{"compound": "orthorhombic Mg2ZnSn5O8", "space_group": "Pmm2", "method": "DFT-HSE06", "calculated band gap [eV]": 1.7}
{"compound": "BeZn3Se4", "space_group": "I-42m", "system": "(100) surface, 11.0 Å film", "method": "DFT-HSE06", "calculated smallest direct gap [eV]": 1.982}
{"compound": "trigonal Ti2CoNi2Si4", "space_group": "P3m1", "system": "neutral Ni antisite on the Co site, relative to the pure elements, supercell of 36 atoms", "method": "SOGGA", "formation energy [eV]": -0.1}
{"compound": "tetragonal Sc2ZrAl5", "space_group": "I4/mmm", "system": "(100) facet, film 10.2 angstroms in thickness", "method": "r²SCAN+D3(BJ)-ATM+SOC", "density of states within about 0.2 eV of the Fermi level [states/eV per atom]": 0.481}